Simulation summary

- α-cristobalite SiO2(101) with 4.9 single silanols per nm², band of the Si-O stretch of OH bonded to Si (mixed with the symmetric N-C stretch of CH3 bonded to N; one mode per cell) at the reacting site after the step O-H* + HfCp(NMe2)3 → O-Hf(NMe2)3* + CpH, 1.6 nm² cell: DFT-PBEsol (remark: such values missed their lab check in r2SCAN+rVV10; the product may have lower forms) harmonic vibrational wavenumber ν̃ 972 cm-1
- monoclinic (P21/c) ZrO2 with Si on 3.12% of the cation sites and Sn on 3.12% of the cation sites, stress-free, one quasi-random Zr30SiSnO64 cell: r²SCAN+rVV10 monoclinic β angle 99.6 °, volume per cation 35.17 Å3
- H-capped Si(111) with H bonded 1:1 to the top-layer Si atoms, F atom (bonded to Ta; F-Ta 1.88 Å; one of 4 alike) of intact adsorbed TaF5, coverage 0.87 × 10¹⁴ cm⁻²: PBEsol ΔSCF on r²SCAN+rVV10 geometries (remark: its lab check passed, but had no case like this) F 1s core-level binding energy (CLBE, from the surface's pre-adsorption vacuum level, aligned to one measured peak) 690.46 eV
- decomposition of surface-bound Al(CH2CHCH2) to surface-bound Al and CH2CHCH2 on Al-terminated NiAl(100): rev-vdW-DF2 (remark: the saddle has no imaginary mode on a rigid slab; the barrier may be too low, as DFT didn't follow the whole path) d(Al–C) at the transition state for the bond being cleaved 2.74 Å, net atomic Bader charges summed over the adsorbate in the transition state -0.68 e, ZPE(TS) − ZPE(reactant state) 0.04 eV
- clean Rh(111), band of the antisymmetric Rh-O stretch of O bonded to C and three Rh (mixed with the skeletal bend at Rh bonded to O and 9 Rh; the lower in wavenumber of 2 such; one mode per cell) at the reacting site before the step OMe* + H* → MeOH (earlier: MeOH dissociates at a bond to H), A_cell = 1.0 nm²: rev-vdW-DF2 (remark: such values missed their lab check in r2SCAN+rVV10) harmonic vibrational wavenumber ν̃ 308 cm-1
- YAl3N4 (Cm), Sc on Y's site, an ordered alloy, with the pure elements as reservoirs: r²SCAN with HSE06 band edges (remark: not checked against measurements) formation energy with the Fermi level at midgap -1.38 eV, stable charge state q at midgap EF 0.00 e
- Y-doped wurtzite AlN with Y on 33.3% of cation sites, (0001) film, in-plane biaxial strain -1%, a single quasi-random Al32Y16N48 configuration, best (lowest) unconstrained path found for reversing P in 48 f.u.: DFT-r2SCAN (remark: not checked against measurements) activation barrier for ferroelectric switching 18.8 meV per formula unit
- tantalum metal (P42/mnm, #136), Fe interstitial: PBEsol on r²SCAN geometries (remark: not checked against measurements) E_sol(Fe) vs. bulk Fe 1.27 eV
- bixbyite indium(III) oxide, Hf-F pair (Hf_In–F_i), charge +1, spin 1/2, on the In site with 6 O at a mean 2.19 Å, about C1 symmetry, nucleus: In with 6 O at 2.09 to 2.23 Å, 2.13 Å from the atom with the most spin: DFT-HSE06 (remark: a lower, rearranged state exists; the isotropic part lacks core polarization) isotropic hyperfine coupling constant a_iso for ¹¹⁵In -90.1 MHz, ¹¹⁵In anisotropic HF coupling A_aniso (A∥ = A_iso + 2A_aniso) -2.21 MHz
- equiatomic iron-cobalt (Pm-3m, #221), under uniaxial tension along [111], all other stress components relaxed: DFT-PBEsol (remark: past the first instability in PBEsol) lateral strain normal to both the tensile axis and [1-10] at 20% elongation -4.2 %, lateral strain normal to both the tensile axis and [1-10] at 22.5% elongation -4.6 %, lateral strain normal to both the tensile axis and [1-10] at 25% elongation -5.1 %, lateral strain normal to both the tensile axis and [1-10] at 27.5% elongation -5.6 %, lateral strain normal to both the tensile axis and [1-10] at 30% elongation -6.1 %, lateral strain normal to both the tensile axis and [1-10] at 32.5% elongation -6.6 %
- the gas-phase protolysis VOCl3 + CH3OH → VO(CH3O)Cl2 + HCl: PBE0-D3(BJ)//ωB97X-D3(BJ) (remark: the same calculation in ωB97M-V missed its lab check on activation energies) activation enthalpy at 298 K relative to the separated reactants on the singlet surface 29.5 kJ/mol
- zirconium diboride (P6/mmm, #191), Pt substitutional on Zr: PBEsol on r²SCAN geometries (remark: not checked against measurements; may not be converged with the cell's size) dissolution energy of Pt with elemental bulk Pt and Zr as reference states 5.59 eV
- fluorine-passivated α-Al2O3(0001) with 15.3 fluorine atoms per nm², ligand transfer F* + Si(CH3)3(OCH3) → OCH3* + SiF(CH3)3, which hands OCH3 to a top Al atom (originally bonded to 3 O and 3 F), A = 1.37 nm² per surface cell: r²SCAN+rVV10 (remark: not checked against measurements; a surface atom is also pulled from its site) ΔE from separated reactants to adsorbed products, prior to desorption 1.41 eV
- rhombohedral bismuth(III) selenide, Sr substitutional on Bi, growth conditions chosen to minimise the dopant's formation energy, chemical potentials of -4.82 eV (Sr) and -1.09 eV (Bi) referenced to the elements: r²SCAN+rVV10 with HSE06 band edges (remark: not checked against measurements) defect formation energy of the -1 charge state for EF at the valence band edge 0.92 eV, formation energy with the Fermi level at midgap 0.52 eV
- reaction [Al(H2O)6]³⁺ + C2H4NO2⁻ ⇌ [Al(C2H4NO2)(H2O)4]²⁺ + 2 H2O in aqueous solution, ligand, in any protonation state: glycinate: DLPNO-CCSD(T)/CBS//B3LYP-D4 plus ωB97M-V/SMD solvation with no outer waters (remark: the same calculation in ωB97M-V/SMD missed its lab check; the method's mean absolute error on like measurements is 9.5 log units) decadic logarithm of the complexation constant at 25 °C 20.5
- transition state of the gas-phase protolysis MoCp2Cl2 + N2H4 → Mo(NH2NH)Cp2Cl + HCl, singlet pathway, elementary step 1 of 2: ωB97X-D3(BJ) magnitude of the imaginary wavenumber 192 cm-1, Hirshfeld charge of the first reactant fragment -0.01 e
- amorphous oxide with a metal composition of In:Ga:Zn = 5:1:6, In atom (bonded to 5 O at 2.02 to 2.55 Å), sample 6, generated by quenching, no defect introduced: r²SCAN with semicore states (remark: such values missed their lab check, which had only other elements; a learned potential made the glass) ¹¹⁵In nuclear quadrupole coupling constant (C_Q) -445 MHz
- surface reaction (CH3)2NNH2* → CH3N(CH2)NH2* + H* over Mo(110) in the presence of 2.3 adsorbed acac groups per nm², 1.75 nm² cell, acac: acetylacetonate: harmonic transition-state theory on r²SCAN+rVV10//rev-vdW-DF2 (remark: the same calculation in rev-vdW-DF2 missed its lab check on clean surfaces' barriers; the layer has a lower arrangement that the search missed; may be too fast, as any rise to the separated fragments isn't counted) log10 kf(200 °C) in s⁻¹ 8.9, log10 kf(300 °C) in s⁻¹ 9.6, log10 kf(400 °C) in s⁻¹ 10.1
- the aqueous oxidation of the Si-Si bond of SiH2(SiH3)-SiH3 (a cluster model of silicon) by H2O2, 6 further explicit waters, etchant at 1 mol/L, multistep oxidation: r²SCAN-D4/SMD//B3LYP-D4 (remark: this method missed its lab check) Gibbs free energy of activation ΔG‡ at 25 °C for the greatest climb from the reactants or any previously reached minimum 78.3 kJ/mol, log10 k (Eyring, per bond, k in s⁻¹, 25 °C, 1 M etchant) -0.9
- an extra Sb atom in amorphous sp²-bonded BN, charge +3, Fermi level at mid-gap, mean over cells' lowest sites: r²SCAN+rVV10 on r²SCAN geometries (remark: not checked against measurements; the glass is a bond-switching model; the glass settled further in some cells) incorporation energy with respect to bulk Sb 4.23 eV, E_sol (ref. free Sb atom) 1.44 eV
- reaction Ge(GeH3)(OH)F-GeH3 + H2O (Ge-Ge cleavage, aqueous, Ge cluster model), associative mechanism, in pure water, 3 extra water molecules treated explicitly: PBE0-D3(BJ)/SMD//B3LYP-D4 (remark: this method missed its lab check; the change with temperature is unreliable; ωB97M-V's barriers for Ge and SiGe are far above those from measured etch rates) log₁₀(k_TST/s⁻¹) per bond (pure H₂O, 80 °C) -8.3, log₁₀(k_TST/s⁻¹) per bond (pure H₂O, 160 °C) -6.0
- hydroxylated (-111) face of monoclinic-phase HfO2 with singly coordinated OH at 2.3 nm⁻² and bridging OH at 2.3 nm⁻², band of the O-H stretch of OH bonded to Hf and Mo (one mode per cell) at the reacting site after the step O-MoF5* + H2O → O-MoF4(OH)* + HF (earlier: MoF6 binds at O-H and loses F as HF), A_cell = 1.3 nm²: rev-vdW-DF2 (remark: such values missed their lab check in r2SCAN+rVV10; other bonds also changed, which the equation doesn't show; the product may have lower forms) harmonic vibrational wavenumber ν̃ 3634 cm-1
- indium zinc oxide (amorphous, 2 In per 1 Zn), O atom (bonded to 4 In; 3.16 Å from the defect) at an O vacancy holding one H (charge +1; as H on metal; the missing O was bonded to 3 In; nearest metals In at 2.0 Å, In at 2.3 Å, In at 2.4 Å, In at 3.1 Å and In at 3.2 Å): HSE06 on r²SCAN geometries (remark: such values missed their lab check; a learned potential made the glass; the structure isn't a minimum in HSE06) ¹⁷O quadrupole coupling C_Q (eQV_zz/h) 3.37 MHz
- zinc-blende gallium antimonide, Rh substitutional on Ga: r²SCAN+rVV10 with HSE06 band edges (remark: an unsure finite-size correction; a lower state may be missing; such peaks were too low in GaN) photoluminescence peak energy for radiative recombination of a valence-band hole with the defect in charge state -1 0.47 eV
- arsenic dangling bond with two Ga and one In back-bond neighbors near the interface between Al2O3 and In0.5Ga0.5As(110), 1.0 Å into the In0.5Ga0.5As from interface 1, the upper (110) face of In0.5Ga0.5As against Al2O3, total charge 0, reaction: among the atoms of As• + HCl, a step that breaks As-Ga, Al-O, Al-O, Al-O, Al-Cl and O-H and forms As-Cl, Ga-O, Al-O, Al-H, O-Al, Al-O and Al-H: r²SCAN + harmonic transition-state theory (remark: one path at one site in one model; a more direct path may be much lower; may include a change elsewhere in the stack; the reactants have a lower arrangement; only H's modes are counted, with one too many at the saddle; no tunnelling; not checked against measurements) factor by which the forward reaction is faster with hydrogen than with deuterium at 125 °C 4.0, factor by which the forward reaction is faster with hydrogen than with deuterium at 400 °C 2.1
- InAlP2 (P-4m2, #115), Y substitutional on Al: DFT-HSE06 only stable charge state 0.00 e
- palladium silicide (P-62m, #189), migration of the Fe interstitial: PBEsol on r²SCAN geometries (remark: not checked against measurements; the whole cell distorts, so it may depend on the cell's size) migration energy for three-dimensional diffusion 2.31 eV, highest saddle-point energy along the Fe diffusion path relative to bulk Fe 3.44 eV
- diffusion of the Mo self-interstitial along the (103)[010] symmetric tilt grain boundary in C11b MoSi2: DFT-PBEsol (remark: not checked against measurements) diffusion barrier along [010] 1.54 eV, diffusion barrier along [-301] 3.36 eV, excess migration barrier over bulk for the easiest direction 0.31 eV, migration barrier in the easiest direction minus the bulk's, plus the segregation energy -1.86 eV
- InGaZnO4 in the amorphous state, In atom (with a share of the trapped electrons; neighbours O at 2.10, 2.28 and 2.30 Å; nearest metal Zn at 2.63 Å; 2.08 Å from the defect) at an O vacancy holding one H (charge -1; as H on metal; the missing O was bonded to 2 In and 2 Zn; nearest metals Zn at 1.8 Å, Zn at 2.0 Å, In at 2.1 Å, In at 2.6 Å and Zn at 3.8 Å): DFT-r2SCAN (remark: a learned potential made the glass; it may ionize in a larger cell; metals trap two of the electrons, and in HSE06 such forms are almost never as stable as charge +1) excess s-electron population in the atomic sphere over that of the same atom in the absence of the defect 0.32
- gaseous Ti(SiMe3)Cl3, name: trichloro(trimethylsilyl)titanium: G0W0@ωB97X-D3(BJ)//ωB97X-D3(BJ) (remark: not checked against measurements) binding energy of the occupied level numbered 13 from the HOMO, degenerate sets counted once 23.2 eV, binding energy of the occupied level numbered 14 from the HOMO, degenerate sets counted once 24.5 eV
- single Ga atom adsorbed on clean InP(110): transition-state theory on r²SCAN+rVV10 (remark: this method missed its lab check on barriers; only a scale, as the barrier is under 3 kT) hop frequency per pathway in the easiest direction at 400 °C 1e+11 s⁻¹
- sinoite (disilicon dinitride oxide), vanadium substitutional on Si, charge 0, spin 1/2, about C1 symmetry, nucleus: Si with 1 O at 1.62 Å and 3 N at 1.70 to 1.73 Å, 3.01 Å from the atom with the most spin: r²SCAN on HSE06 geometries (remark: the isotropic part lacks core polarization) A_iso(²⁹Si) -13.0 MHz, axial spin-dipolar term b of the ²⁹Si A-tensor (A∥ = a_iso + 2b) -1.44 MHz